Calculated properties

Sr₃TiRu₂O₉ (Cmmm) ([100] axis strained uniaxially by +0.75%) was studied in PBE, where its longest distance from Ru to its first shell of neighbours equals 1.993 Å and its mean transverse strain equals -0.227 %. marcasite-type RuSb2 (Pnnm) (+2.4% biaxial strain in the (001) plane) was studied in PBE, where its longest distance from Ru to its first shell of neighbours equals 2.711 Å and its strain normal to the (001) plane equals -1.104 %. Within PBE, RuRh (C2/m) (+0.8% biaxial strain in the (100) plane) is found to have a longest distance from Ru to its first shell of neighbours of 2.750 Å and a strain normal to the (100) plane of -0.364 %. BaSrRu₂O₆ (Amm2) (biaxially strained by -0.5% in the (010) plane) was studied in PBEsol, where its longest distance from Ru to its first shell of neighbours equals 2.040 Å and its strain normal to the (010) plane equals 0.230 %. OsRuB₄ (Pmm2) (biaxially strained by -1% in the (001) plane) was studied in PBEsol, where its longest distance from Ru to its first shell of neighbours equals 2.272 Å and its strain normal to the (001) plane equals 0.391 %. Within r²SCAN, RuCo2NiSi8 (Cm) (at 12 GPa) is found to have a longest distance from Ru to its first shell of neighbours of 2.391 Å and a change in volume of -5.393 %. RuNbO₄ (Cmmm) ([100] axis strained uniaxially by +1.2%) was studied in LDA, where its longest distance from Ru to its first shell of neighbours equals 1.986 Å and its mean transverse strain equals -0.258 %. Within PBEsol, Ru₂NiAl₃ (Cmmm) is found to have a longest distance from Ru to its first shell of neighbours of 3.019 Å.